With DFT-r2SCAN, we obtain for Sr2C7P in No. 2 (wavelength: 633, thickness: 10) a minimum plasma energy over polarizations of 0.78 eV, an intermediate-to-maximum principal plasma frequency ratio of 0.84, a reflectivity at 633 nm of 13 %, a −ε_1/ε_2 at 633 nm of 0.00, a lightness in CIE L*a*b* colour space of 48 and an a* (+ red, − green) of -1. With DFT-r2SCAN, we obtain for TaSeS in No. 186 a minimum plasma energy over polarizations of 0.80 eV and a −ε_1/ε_2 at 633 nm of 0.00. With DFT-PBE, we obtain for Hg3Ge in No. 166 (wavelength: 633, thickness: 10) a minimum plasma energy over polarizations of 2.87 eV, a reflectivity at 633 nm of 43 %, a −ε_1/ε_2 at 633 nm of 1.01, a lightness in CIE L*a*b* colour space of 73, an a* (+ red, − green) of -1 and a b* of 0.00. With DFT-PBE, we obtain for LiGa3 in No. 139 (wavelength: 250, thickness: 10) a minimum plasma energy over polarizations of 6.53 eV, a lowest plasmon energy ħω_pl of 13.11 eV, a lightness in CIE L*a*b* colour space of 95 and a spectral width of the hyperbolic region of 0.00 eV. With r²SCAN+rVV10, we obtain for BaAs in No. 225 a minimum plasma energy over polarizations of 3.16 eV, a solar absorptivity of a planar surface of 55 %, a −ε_1/ε_2 at 555 nm of 0.00, a reflectivity at 555 nm of 6 %, a visible light transmittance of a film 10 nm thick of 84 % and an absolute reflectance anisotropy between polarizations at 555 nm of 0 points. With DFT-PBE, we obtain for Lu2BC2 in I4/mmm (wavelength: 633, thickness: 10) a minimum plasma energy over polarizations of 2.87 eV, a reflectivity at 633 nm of 38 %, a −ε_1/ε_2 at 633 nm of 0.00, a lightness in CIE L*a*b* colour space of 67, an a* (+ red, − green) of -2 and a b* of 6. Calculations on Ac2PI in No. 166 (wavelength: 633, thickness: 10) with DFT-r2SCAN yield a minimum plasma energy over polarizations of 1.25 eV, a reflectivity at 633 nm of 48 %, a −ε_1/ε_2 at 633 nm of 0.56, a lightness in CIE L*a*b* colour space of 60, an a* (+ red, − green) of 16 and a b* of 27. With r²SCAN+rVV10, we obtain for SbBr2 in I4/mcm a minimum plasma energy over polarizations of 0.57 eV, a solar absorptivity of a planar surface of 53 %, a −ε_1/ε_2 at 633 nm of 0.00 and a reflectivity at 633 nm of 49 %.